{"compound": "WMgSe4", "space_group": "I-4, no. 82", "method": "r²SCAN+rVV10", "volume per atom [Å³/atom]": 29}
{"compound": "InBS3", "space_group": "R-3, no. 148", "method": "r²SCAN+rVV10", "formation energy from the elements [eV/atom]": -0.5}
{"compound": "HoGaBr6", "space_group": "P-1", "method": "r²SCAN+rVV10", "volume per atom [Å³/atom]": 32}
{"compound": "Hf2GeO6", "space_group": "P21/c", "method": "DFT (r2SCAN)", "calculated E_gap [eV]": 5.0}